Simulation summary

Ba3Lu4O9 (barium lutetium oxide) [R3], ε_biax = +2.4% in the (10-10) plane
functional: PBEsol
remark: doubtful: two programs disagree under PBEsol
energy relative to the unstrained cell: 12.11 meV/atom

LuAgSSe [R-3m], +3% biaxial strain in the (11-20) plane, other dimensions held
functional: r²SCAN
energy relative to the unstrained cell: 17.50 meV/atom
mean in-plane stress, positive in tension: 3.864 GPa

MgIr2Ga intermetallic [P4/mmm], ε_biax = +0.75% in the (100) plane
functional: PET-OMAD-S (machine-learned potential)
energy relative to the unstrained cell: 1.723 meV/atom
mean in-plane stress, positive in tension: 2.594 GPa

In4GaAs3Sb2 [R3m], ε_biax = +0.5% in the (11-20) plane
functional: PET-OMAD-S (machine-learned potential)
energy relative to the unstrained cell: 0.432 meV/atom
mean in-plane stress, positive in tension: 0.457 GPa

Heusler MnCo2Sn, -1.5% uniaxial strain parallel to [110]
functional: HSE06
remark: doubtful
energy relative to the unstrained cell: 1.963 meV/atom
uniaxial stress, positive in tension: -2.859 GPa

monoclinic WO3 [P2_1/c], +1% uniaxial strain parallel to [010]
functional: PET-MAD-S 1.6 (machine-learned potential)
energy relative to the unstrained cell: 0.161 meV/atom
uniaxial stress, positive in tension: 0.519 GPa

Ga3AlAs3Sb [R3m], +2.4% shear strain between [0001] and [1-100]
functional: PBEsol
energy relative to the unstrained cell: 1.465 meV/atom
shear stress: 0.818 GPa

Ta4Nb4MnFe intermetallic [Cmmm], +2.4% uniaxial strain parallel to [010]
functional: r²SCAN
remark: doubtful
energy relative to the unstrained cell: 7.173 meV/atom